First-principles data

rhombohedral LiLa2FeO6 (R-3, #148), Ti(Fe), substitution level 1/4
functional: HISS
remark: not the ground state
theoretical largest eigenvalue gap in the neighborhood of the Fermi level: 2.369 eV
theoretical HOMO-LUMO gap: 0.375 eV
maximum site-projected spin moment: 2.836 μB

hexagonal TiPdIn (P63/mmc, #194)
functional: r2SCAN
theoretical E_gap: 0.0 eV

cubic PtSbAs (P213, #198), As(Pt)×, 48-atom cell, μi = μi(pure element)
functional: LDA
remark: doubtful: it includes the strain energy of another functional's geometry
formation energy E_f: 2.2 eV

monoclinic Au2Pd3Sn2 (C2/m, #12)
functional: HSE12s
electronic DOS in a window of about ±0.4 eV centered on the Fermi energy: 0.296 states/eV per atom

L21 ZrNi2Ga, (110)-oriented surface, slab thickness = 4.3 Å
functional: r²SCAN+SOC
surface energy per unit area: 1.7 J/m^2

triclinic AuAlClBr3 (P1, #1)
functional: PET-OMAD-S+D3(BJ) (machine-learned potential)
wavenumber of the lowest-lying optical phonon at the Brillouin zone centre (negative if imaginary): 38.60 cm^-1

monoclinic Hf3TiSe8 (P2/m, #10)
functional: r²SCAN-L
remark: doubtful: it includes the strain energy of another functional's geometry
ΔEf: -1.4 eV atom⁻¹

trigonal ZrRuP (P31m, #157)
functional: r2SCAN
remark: doubtful: the average over energy may be far from the value at the Fermi level itself, and can even change the other way
electronic DOS in a window of about ±0.4 eV centered on the Fermi energy: 0.481 states/eV per atom

triclinic InSn5O3F3Br3 (P1, #1), middle one of the dopant pairs
functional: r2SCAN
remark: doubtful: it includes the strain energy of another functional's geometry
pair interaction energy (negative = attractive): -0.624 eV

trigonal CsLiHgF6 (P312, #149), (11-20)-oriented surface, slab thickness = 5.5 Å
functional: PBEsol
remark: doubtful: the cells may differ in a second way, such as a distortion that only some of them made, so their differences needn't come from the stated change
electron affinity (EA): 7.0 eV

CsNaC2 (Pbcm), neutral Na vacancy, 32-atom cell
functional: PBEsol
net μ_spin per cell: 1 μB
maximum site-projected spin moment: 0.037 μB

tetragonal NiCu3 (I4/mmm, #139), (100)-oriented surface, slab thickness = 7.1 Å
functional: HSE06
theoretical E_gap: 0.0 eV
measured: bulk Cu0.75Ni0.25 (alloy, Fm-3m): band gap = 0 eV (metallic, no gap)

hexagonal MgCuP (P63/mmc, #194), Ga(Mg), 12.5% Ga doping
functional: r²SCAN+D3(BJ)
electronic DOS in a window of about ±0.4 eV centered on the Fermi energy: 0.153 states/eV per atom

MgLaNi2P2 (P-3m1), (11-20) surface, 7.9 Å film
functional: LDA
electron work function: 3.9 eV

hexagonal Nb2RuCo3 (P63/mmc, #194), (10-10)-oriented surface, slab thickness = 12.4 Å
functional: PBEsol
theoretical E_gap: 0.0 eV

GaSe, V(Ga)× in a sheet, periodic cell with 36 atoms
functional: r2SCAN
electron work function: 5.9 eV